Calculated properties

Formula, System, Method, Remark, Result
gaseous SO2Cl2, name: sulfuryl chloride, PBE0-D3(BJ)//ωB97X-D3(BJ), this method's mean absolute error is over its lab check's limit, AEA 2.80 eV
gaseous S3, name: trisulfur, B2GP-PLYP-D3(BJ)//ωB97X-D3(BJ), -, AEA 2.38 eV
gaseous WO2(OtBu), name: (tert-butoxo)dioxotungsten, ωB97M-V//ωB97X-D3(BJ), not checked against measurements, AEA 2.08 eV
gaseous SiHBr3, name: tribromosilane, B2GP-PLYP-D3(BJ)//ωB97X-D3(BJ), not checked against measurements, AEA 0.90 eV; vertical detachment energy (VDE) of the anion 2.69 eV
gaseous dmamp, name: 1-dimethylamino-2-methyl-2-propoxyl radical, ωB97M-V//ωB97X-D3(BJ), -, AEA 1.93 eV
gaseous SiEtCl2, name: dichloro(ethyl)silicon, B2GP-PLYP-D3(BJ)//ωB97X-D3(BJ), -, AEA 2.12 eV
gaseous ZnEt2(thf), name: diethyl(tetrahydrofuran)zinc, r2SCAN-D4//ωB97X-D3(BJ), not checked against measurements; the ion is at best metastable; a dipole-bound anion wouldn't show in this basis, adiabatic electron affinity EA_ad (anion fragments into a weakly bound complex) -0.40 eV
gaseous FeCpEt(CO), name: carbonyl(cyclopentadienyl)(ethyl)iron, ωB97M-V//ωB97X-D3(BJ), not checked against measurements; the double hybrid and the other functionals disagree; a ground state's spin is unsure, adiabatic electron affinity including structural rearrangement of the anion 0.97 eV
gaseous BCl2(NEt2), name: dichloro(diethylamino)borane, ωB97M-V//ωB97X-D3(BJ), not checked against measurements; the ion is at best metastable; a dipole-bound anion wouldn't show in this basis, AEA -0.76 eV
gaseous GeH3F, name: fluorogermane, PBE0-D3(BJ)//ωB97X-D3(BJ), not checked against measurements; the ion is at best metastable, AEA -0.33 eV; vertical detachment energy (VDE) of the anion 1.50 eV
gaseous ZnMe2(NCMe), name: (acetonitrile)dimethylzinc, B2GP-PLYP-D3(BJ)//ωB97X-D3(BJ), not checked against measurements; the ion is at best metastable; a dipole-bound anion wouldn't show in this basis, AEA -0.19 eV
gaseous SnH3(NEt2), name: (diethylamido)trihydridotin, PBE0-D3(BJ)//ωB97X-D3(BJ), not checked against measurements; the ion is at best metastable, AEA -0.12 eV; vertical detachment energy (VDE) of the anion 1.26 eV
gaseous Al(CH2tBu)Cl2, name: dichloro(neopentyl)aluminium, r2SCAN-D4//ωB97X-D3(BJ), not checked against measurements, AEA 0.99 eV; vertical detachment energy (VDE) of the anion 2.03 eV
gaseous dmap, name: 1-dimethylamino-2-propoxyl radical, CCSD(T)//ωB97X-D3(BJ), -, AEA 1.92 eV
gaseous Sb(NMe2)3, name: tris(dimethylamido)antimony, r2SCAN-D4//ωB97X-D3(BJ), not checked against measurements; the ion is at best metastable, AEA -0.05 eV; vertical detachment energy (VDE) of the anion 0.75 eV
gaseous GaH2(NMe2), name: (dimethylamido)dihydridogallium, PBE0-D3(BJ)//ωB97X-D3(BJ), not checked against measurements; the ion is at best metastable, AEA 0.03 eV; vertical detachment energy (VDE) of the anion 0.74 eV